At the optB86b-vdW level, In₆P₃SbAs₂ (P31m) (remark: doubtful: it includes the strain energy of another functional's geometry) shows an In₂PAs–In₂PSb mixing energy (P3m1 endmembers as reference) of -0.991 meV atom⁻¹.